Simulation summary

- PtPd<sub>2</sub>Ge<sub>2</sub>(1 0 0) surface in Cmc2<sub>1</sub>, orthorhombic, 7.6 Å thin film: PET-MAD-S 1.6 (machine-learned potential) surface energy 1.29 J/m²
- TlPbCsBr<sub>6</sub>(11-20) surface in P312, trigonal, 15.1 Å thin film: PBEsol surface energy 0.07 J/m²